DFT results

With HSE06, we obtain for an O atom (bonded to 1 Al at 1.80 Å and 2 Hf at 2.08 to 2.24 Å; 2.4 Å from the defect's centre; 0.8 Å into the amorphous HfO2 from the interface) at interstitial H (charge -1; 0.2 Å into the amorphous HfO2 from the interface) in a stack of a-HfO2-coated a-Al2O3 (remark: one small model of the interface; includes a wider rearrangement of the stack) a ground-state O partial charge from intrinsic atomic orbitals of -0.84 e.
Calculations on an O atom (bonded to 1 Ga at 1.79 Å and 2 Zn at 1.93 to 1.94 Å; 2.5 Å from the defect's centre; 0.5 Å into the amorphous InGa3Zn2O8 from the interface) at an O vacancy with added 2 F (charge 0; 2.4 Å into the amorphous InGa3Zn2O8 from the interface) in a stack of a-HfO2-coated a-InGa3Zn2O8 with HSE06 (remark: one small model of the interface) yield a ground-state O partial charge from intrinsic atomic orbitals of -1.11 e.